Ti₂NbSi (space group Cmcm), neutral Ti vacancy, Ti-rich by DFT (r2SCAN) → formation energy 3.25 eV
chalcopyrite CuGaTe₂, neutral Te vacancy, Te-rich by DFT (r2SCAN) → formation energy 2.69 eV
KInTe₂ (space group I4/mcm), neutral In vacancy, In-rich by r²SCAN+rVV10 → formation energy 3.43 eV
TlAgTe (space group Pnma), neutral Te vacancy, Te-rich by r²SCAN+rVV10 → formation energy 1.91 eV
CuAlSeS (space group Cc), neutral Cu vacancy, Cu-rich by DFT (r2SCAN) → formation energy 0.44 eV
CaLa₂SnN (space group P4/mmm), neutral N vacancy, N-rich by r²SCAN+rVV10 → formation energy 4.35 eV
CdZn₄Te₅ (space group I4̄), neutral Te vacancy, Te-rich by r²SCANh → formation energy 3.24 eV
Nb₂VSe₄ (space group C2/m), neutral Se vacancy, Se-rich by r²SCAN+rVV10 → formation energy 3.89 eV